Calculated properties

| Crystal | Space group | Case | Theory | Remark | Vacancy–solute binding energy, positive for attraction [eV] |
|---|---|---|---|---|---|
| AlOs | Pm-3m | vacancy-mediated hafnium diffusion, substituting for Al, as a complex with a vacant Al site | RPBE on r2SCAN geometries | not checked against measurements; in the lowest pair an atom of Os has filled the Al vacancy and left its own site empty | 0.17 |
| zirconium disilicide | Cmcm | vacancy-mediated cobalt diffusion, on Si's site, paired with a Si vacancy, axes c < a < b | RPBE on r2SCAN geometries | not checked against measurements | 0.84 |
| Al<sub>3</sub>Ru<sub>2</sub> | I4/mmm | vacancy-mediated zinc diffusion, substituting for Al, as a complex with a vacant Al site | RPBE on r2SCAN geometries | not checked against measurements | 0.02 |
| RhAl | Pm-3m | Pd migration by the vacancy mechanism, on Rh's site, paired with a vacancy of Rh | optB86b-vdW on r2SCAN geometries | not checked against measurements | 0.14 |